DFT results

formula	space group	case	method	remark	result
reduced-density amorphous InGaZnO4 (ρ = 5.24 g cm⁻³)	-	Ga atom (bonded to 4 O; 3.59 Å from the defect) at an O vacancy (charge 0; the missing O was bonded to 1 In, 1 Ga and 1 Zn; nearest metals Ga at 1.5 Å, Zn at 1.7 Å, In at 2.3 Å, Zn at 3.0 Å and Zn at 3.2 Å)	HSE06 on r2SCAN geometries	such values missed their lab check; a learned potential made the glass; the structure isn't a minimum in HSE06	⁷¹Ga quadrupole coupling constant (C_Q) -15.1 MHz
clean (0001) facet of Ru	-	tetrakis(dimethylamido)hafnium adsorbed on a full inhibitor layer of methanethiol (bound by MeSH → CH3S* + ½ H2; 6.3 per nm²), less one molecule per cell,, surface cell area 1.57 nm²	rev-vdW-DF2//r2SCAN+rVV10	not checked against measurements; the inhibitors move aside, over an unknown barrier	molecular adsorption energy (negative if bound) -0.26 eV
monoclinic (P21/c) Hf0.5Zr0.5O2 with S on 3.12% of the anion sites	-	zero external stress, random alloy modelled by one Hf16Zr16O62S2 SQS	HSE06	not checked against measurements	computed E_gap (counting any defect levels) 3.81 eV
LiTaO3 (space group R3c), 180° domain boundary on (10-10)	-	X wall, -1% biaxial strain in the (0001) plane	HSE06 on r2SCAN+rVV10 geometries	not checked against measurements; the cell's two walls differ	wall energy 86.7 mJ/m²; activation energy per unit area for moving the entire domain wall one step 11.5 mJ/m²
the reaction MoCl3* → MoCl2* + Cl* on Si-terminated Mo5Si3(110)	-	-	r2SCAN+rVV10//rev-vdW-DF2	this method puts whole depositions too far uphill	reaction energy at infinite separation of the adsorbed species -0.28 eV
SiCl2F2 adsorbed on Si-terminated C49-TiSi2(021) (axes a < c < b)	-	-	r2SCAN+rVV10//rev-vdW-DF2	the same calculation in rev-vdW-DF2 missed its lab check	Ead (negative = bound) -0.31 eV; formation energy (gas-phase reference states: HF, SiH4, HCl, H2) -4.73 eV
Zn/Zr co-substituted wurtzite AlN with cation-site fractions of 8.33% Zn and 8.33% Zr	-	zero external stress, random alloy modelled by one Al40Zn4Zr4N48 SQS	r2SCAN+rVV10	-	average effective coordination number of Al 4.0; d_mean(Al), bond length 1.895 Å; average effective coordination number of Zn 3.9; d_mean(Zn), bond length 2.036 Å; average effective coordination number of Zr 4.0; d_mean(Zr), bond length 2.056 Å
gas-phase reaction GaMe3(PMe3) → GaMe3 + PMe3	-	-	PBE0-D3(BJ)	-	d(Ga-P) to the leaving ligand in the reactant 2.486 Å; Σ(Wiberg-Mayer bond orders) to the leaving ligand 0.59; inverse compliance constant of the breaking bond 63 N/m; q_Bader(LG), reactant (LG = leaving group) 0.18 e; electronic dissociation energy to unrelaxed fragments 111 kJ mol⁻¹
aqueous-phase rupture of the Ge–Si linkage in GeH2(SiH3)-SiH3, a cluster mimicking SiGe, by OH⁻ in the presence of N(CH3)4⁺	-	3 extra explicit H2O, [preassociated etchant] = 1 M, direct route, no adduct	ωB97M-V/SMD//B3LYP-D4	this method missed its lab check; no saddle was found, so a constrained structure stands in for it	Gibbs free energy of the first transition state (Ge–O formation, Ge–Si cleavage and H transfer) relative to the separated reactants at 25 °C 105.6 kJ mol⁻¹
(100)-oriented Si0.5Ge0.5 with a bare surface (tilted dimers, p(2×2) superstructure)	-	surface Si atom (bonded to Si and 2 Ge, and to Cl of the adsorbate; 0.5 Å below the adsorbate-free surface's top heavy atom) beside reacted SiMe3Cl (split into C3H9Si (on Ge) and Cl (on Si)), coverage = 0.82/nm2	r2SCAN on r2SCAN+rVV10 geometries	one random arrangement of the alloy; other products may be lower	Si Bader charge (ground state) 0.73 e; net Bader charge of the core-ionized silicon atom, core-hole charge included -0.12 e
gas-phase reaction WOF4(PMe3) → WOF4 + PMe3	-	-	CCSD(T)//PBE0-D3(BJ)	-	DH_298 (bond dissociation enthalpy) 95.0 kJ mol⁻¹
the reaction MoOF* → MoF* + O* on Mo(110) precovered with 7.1 N per nm²	-	1.12 nm² cell	harmonic transition-state theory on rev-vdW-DF2	this method missed its lab check on clean surfaces' barriers; the layer rearranges into a higher form than its reference, and a lower one may exist; the barrier may be too high, as the path starts above the reactants' lowest state; the saddle has no imaginary mode on a rigid slab	log10(k1/s⁻¹), forward step, T = 200 °C 8.5; log10(k1/s⁻¹), forward step, T = 300 °C 9.2; log10(k1/s⁻¹), forward step, T = 400 °C 9.6; base-10 logarithm of the per-site reverse rate constant in s⁻¹ at 300 °C and unit coverages 4.1
O vacancy with one H inside, in amorphous GaZnO (cation ratio Ga:Zn = 2:1)	-	averaged over sites, EF = CBM, ½O2 and ½H2 references	HSE06 (relaxed in HSE06)	a learned potential made the glass; not checked against measurements; some of its traps are shallow in r2SCAN, and may ionise in a larger cell	E_f (q = -1) 4.33 eV
clean CoSi2(111) with the surface stacking sequence Si/Co/Si	-	surface Si atom (bonded to 3 Co and Si, and to O of the adsorbate; level with the adsorbate-free surface's top heavy atom) beside intact adsorbed CO2, coverage = 0.91/nm2	PBEsol ΔSCF on r2SCAN+rVV10 geometries	its lab check passed, but had no case like this	Si 2p3/2 BE (vs. EF, one-point calibration to experiment) 99.90 eV; Si 2p3/2 binding energy shift relative to the substrate peak 0.32 eV
aluminum nitride AlN	-	H interstitial defect (H(i)), spin-polarized, total moment 0 μB at charge state +1 and 1 μB at charge state 0, not the lowest-energy structure but a metastable one at charge state +1	HSE06	one charge is never the lowest (negative U)	(+/0) CTL above the VBM 3.94 eV; (+/0) CTL below the CBM 1.66 eV
bare Cu(111) surface relative to amorphous SiO2 with 4.1 OH nm⁻²	-	initial uptake of methoxo(methyl)bis(methylcyclopentadienyl)hafnium after the inhibitor trimethoxy(propyl)silane (100 Pa; a full layer wherever it stays), 10 Pa precursor partial pressure	transition-state theory on rev-vdW-DF2//r2SCAN+rVV10 (no better than guessing on published processes)	this method missed its lab check on sticking probabilities; first steps on ideal surfaces, not a film's selectivity; one patch of a glass that a learned potential made; the limits are for a further step that takes 1 s or no time; the reference surface relaxed to a lower form; the slab has a lower form; this approach missed its lab check on selectivity; uptake on Cu(111) may be too high	log10 uptake-rate ratio, Cu(111) over SiO2, at 150 °C (lower bound) -11.7; log10 uptake-rate ratio, Cu(111) over SiO2, at 250 °C (lower bound) -10.0; log10 uptake-rate ratio, Cu(111) over SiO2, at 350 °C (lower bound) -8.3; orders of magnitude by which uptake on Cu(111) is faster than on SiO2 at 150 °C, upper limit -3.4; orders of magnitude by which uptake on Cu(111) is faster than on SiO2 at 250 °C, upper limit -3.3; orders of magnitude by which uptake on Cu(111) is faster than on SiO2 at 350 °C, upper limit -2.7
amorphous SiO2 with 4.1 OH/nm²	-	reaction O-H* + B2H6 → O-BH2* + BH3* + H2 (with further changes of bonds), surface cell area 1.45 nm²	rev-vdW-DF2//r2SCAN+rVV10	r2SCAN+rVV10 missed its lab check on barriers; one patch of a glass that a learned potential made; other bonds change too; the slab has a lower form	energy barrier with respect to the adsorbed state 0.92 eV; transition-state energy relative to the separated reactants 0.53 eV
reaction RhO(EtCp)* → RhO* + (EtCp)* on Rh(111)	-	-	r2SCAN+rVV10//rev-vdW-DF2	this method puts whole depositions too far uphill; the slab's lower magnetic state isn't used	reaction energy at infinite separation of the adsorbed species 0.11 eV
shorted MIM capacitor with a wurtzite AlN(0001) dielectric and Pd(111) electrodes	-	8-cation-layer monodomain film, abrupt interfaces, face-centered cubic palladium strained to match, polarization pointing from the first layer to the last	r2SCAN+rVV10	not checked against measurements	out-of-plane component of the cation–anion relative polar displacement for cation layer 7 0.58 Å; out-of-plane component of the cation–anion relative polar displacement for cation layer 8 0.63 Å
In-Zn-O in the amorphous phase (In:Zn at. ratio 1:5)	-	Zn atom (bonded to 5 O; 3.89 Å from the defect) at an O vacancy holding one H (charge +1; as H on metal; the missing O was bonded to 1 In and 3 Zn; nearest metals Zn at 1.9 Å, Zn at 2.0 Å, In at 2.4 Å, Zn at 2.8 Å and Zn at 3.1 Å)	r2SCAN	such values missed their lab check; a learned potential made the glass	⁶⁷Zn NMR quadrupolar coupling parameter C_Q 21.1 MHz; η (EFG) 0.45
the gas-phase dissociation SiF3(OEt) → SiF3 + OEt	-	-	PBE0-D3(BJ)//ωB97X-D3(BJ)	not checked against measurements; a structure keeps a stray imaginary mode	BDE at 0 K 5.08 eV
amorphous In-Ga-Zn-O (In:Ga:Zn = 2:1:2)	-	O atom (bonded to 2 Ga and 1 Zn; to 1 In and 2 Ga without the defect; 3.17 Å from the defect) at an O vacancy holding two H (charge 0; as two H on metals; the missing O was bonded to 2 In and 2 Zn; nearest metals In at 2.2 Å, In at 2.2 Å, Zn at 2.6 Å, Zn at 3.1 Å and In at 3.7 Å)	r2SCAN	not checked against measurements; a learned potential made the glass; with the core hole its sign may differ	O 1s binding energy shift without final-state effects, relative to the O average in the defect-free film -0.54 eV; initial-state oxygen 1s core-electron binding energy minus that of the same atom without the defect -0.55 eV
otherwise clean Si(001)-2×1 with one C atom at the nearest like top-layer site not bonded to the site	-	reaction H* + H* → H2(g) (recombinative desorption) at neighbouring atoms of two dimers in one row (Si-H and Si-H), 2.36 nm² supercell	transition-state theory on RPBE//r2SCAN+rVV10	r2SCAN+rVV10 missed its lab check on barriers; a bare dimer is flat rather than buckled in some state; a state with two lone dangling bonds may have a lower, spin-polarized form	log10 of the rate constant in s⁻¹ at 400 °C -1.3; log10 of the rate constant in s⁻¹ at 600 °C 2.2; log10 of the rate constant in s⁻¹ at 800 °C 4.4; log10 of the rate constant in s⁻¹ at 1000 °C 5.9
Ge(100)-(2×1), with one Cl on each dimer atom	-	etch step (*Ge)GeCl3 → *GeCl + GeCl2(g) (GeCl2 leaving; once the site has reacted with 2 HCl), 1.28 nm² cell	r2SCAN+rVV10	includes the strain of a crowded layer	Ge-Cl separation at the saddle point (bond formed in the reaction) 2.46 Å; r(Ge-Cl) at the TS, bond broken 2.49 Å; Ge···Ge separation in the transition state, a bond that is broken 2.85 Å; lower bound on the imaginary frequency of the first-order saddle point 77 cm-1
N2H4* + Cl* → NH2NH* + HCl* step on the (110) surface of W	-	-	harmonic transition-state theory on rev-vdW-DF2	this method missed its lab check on barriers	log10 k_fwd (s⁻¹ per site, unit coverages) at 200 °C -1.5; log10 k_fwd (s⁻¹ per site, unit coverages) at 300 °C 1.1; log10 k_fwd (s⁻¹ per site, unit coverages) at 400 °C 2.9; base-10 logarithm of the per-site reverse rate constant in s⁻¹ at 300 °C and unit coverages 8.0
the gas-phase dissociative ionization e⁻ + AlH2(nPr) → AlH(nPr)⁺ + H + 2 e⁻	-	-	ωB97M-V//ωB97X-D3(BJ)	not checked against measurements	thermochemical threshold at 0 K 9.73 eV
TiN(111) with a full monolayer of O at the next-layer N lattice sites and 1/3 ML H bonded to O	-	bis(cyclopentadienyl)dihydridomolybdenum adsorbed, surface cell area 0.93 nm²	r2SCAN+rVV10	-	change in the cell's dipole moment on adsorption (positive if its positive end points outward) 0.18 e Å; adsorption-induced change in work function, ΔW -0.35 eV; shift in the adsorption energy due to zero-point vibrations 0.04 eV; harmonic-limit adsorption entropy at 250 °C, 1 bar -183 J/(mol K)
SF4Cl⁻ formation by electron attachment to gas-phase SF5Cl with loss of a neutral fluorine atom	-	-	B2GP-PLYP-D3(BJ)//ωB97X-D3(BJ)	not checked against measurements	thermochemical threshold at 0 K -0.55 eV
aqueous [Pb(C4H4O6)(H2O)]	-	distorted seesaw, singlet, ligand bound by 1 alcohol OH and 2 carboxyl O, protonated at alcohol O and coordinated alcohol O; ligand, in any protonation state: L-tartrate	ωB97M-V/SMD//B3LYP-D4 with no outer waters	-	highest occupied MO energy -9.950 eV; LUMO energy (may be a diffuse state) 0.684 eV; Gibbs energy of solvation in a continuum solvent -237.0 kJ mol⁻¹; μ 18.29 D
Ga2O3 in the amorphous state	-	Ga atom (bonded to 5 O; to 4 O without the defect; 3.36 Å from the defect) at an O vacancy (charge +2; the missing O was bonded to 3 Ga; nearest metals Ga at 2.0 Å, Ga at 2.1 Å, Ga at 2.7 Å, Ga at 3.0 Å and Ga at 3.0 Å)	HSE06 on r2SCAN geometries	such values missed their lab check; a learned potential made the glass	⁷¹Ga quadrupole coupling constant (C_Q) 10.0 MHz
a single Pt adatom at a B step (with a triangular microfacet) of Pt(111)	-	-	transition-state theory on PBEsol	the same calculation in r2SCAN+rVV10 missed its lab check on barriers	hopping rate per path along the step edge, at its foot, at 25 °C 0.18 s⁻¹; hopping rate per path along the step edge, at its foot, at 100 °C 75 s⁻¹; hopping rate per path along the step edge, at its foot, at 250 °C 70000 s⁻¹; hopping rate per path along the step edge, at its foot, at 400 °C 3.1e+06 s⁻¹
ZrBi intermetallic	Cmcm	r2SCAN-relaxed structure, a < b < c	r2SCAN + SOC	-	average Fermi velocity 2.43 ×10⁵ m/s